Measurements on CdO (Fm-3m) find a = 4.69 Å and a density of 8.192 g/cm³ (cubic).
Q: What does r²SCAN give for rock-salt CdO?
A: The cell length a is 4.706 angstrom, the D_calc is 8.184 g/cm3, the mean distance to the closest neighbouring atom is 2.353 angstrom, the min. Cd–1NN distance is 2.353 angstrom and the maximum first-shell bond length around cadmium is 2.353 angstrom.

As measured, Mo3Al (Pm-3n) has a density of 8.619 g/cm³ (X-ray).
Task: estimate the r²SCAN result for orthorhombic Mo3Al [Immm].
Answer: cell length a 3.169 angstrom, b-axis length 4.412 angstrom, unit-cell edge length c 8.790 angstrom, D_calc 8.508 g/cm3 and mean distance to the closest neighbouring atom 2.653 angstrom

Task: estimate the GGA-PBEsol result for NiGa [R-3m].
Answer: cell length a 4.061 angstrom, unit-cell edge length c 4.983 angstrom, D_calc 8.989 g/cm3, mean distance to the closest neighbouring atom 2.487 angstrom and average nearest-neighbor distance around Ni (CN = 8) 2.488 angstrom

As measured, CuGaO2 (R-3m) has a density of 6.034 g/cm³ (X-ray).
Q: What does GGA-PBEsol give for 2H-CuGaO2 [P63/mmc]?
A: The cell length a is 2.967 angstrom, the unit-cell edge length c is 11.42 angstrom, the D_calc is 6.306 g/cm3 and the mean distance to the closest neighbouring atom is 1.879 angstrom.